Simulation summary

crystal, system, method, remark, result
Ga dangling bond (backed by three N) with Si in place of the Ga near the interface of Al2O3 on Al0.25Ga0.75N(0001), "Al2O3/Al0.25Ga0.75N interface 1, gallium-polar (0001) orientation of the Al0.25Ga0.75N, 0.8 Å into the Al0.25Ga0.75N", DFT (r2SCAN), one site in one model; the defect moves or rebonds away from this site; its depth differs with its charge; not checked against measurements, passivation reaction energy (negative if exothermic) exchanging atoms with Si and α-Ga (Fermi level at mid-gap of Al0.25Ga0.75N) -0.14 eV
a Ga dangling bond (backed by three As) with Si in place of the Ga near the interface of Al2O3 on In0.5Ga0.5As(110), "0.8 Å into the In0.5Ga0.5As from interface 2, the lower (110) face of In0.5Ga0.5As against Al2O3", HISS, one site in one model; a hybrid's energy for a metal is a doubtful reference; not checked against measurements, passivation reaction energy (negative if exothermic) exchanging atoms with Si and α-Ga (Fermi level at mid-gap of In0.5Ga0.5As) 1.42 eV
Ga dangling bond (backed by three N) with Si in place of the Ga near the interface of SiO2 on the polar faces of GaN, "SiO2/GaN interface 1, gallium-polar (0001) orientation of the GaN, 0.6 Å into the GaN", hybrid DFT (HSE06), one site in one model; a hybrid's energy for a metal is a doubtful reference; not checked against measurements, passivation reaction energy (negative if exothermic) exchanging atoms with Si and α-Ga (Fermi level at mid-gap of GaN) -0.32 eV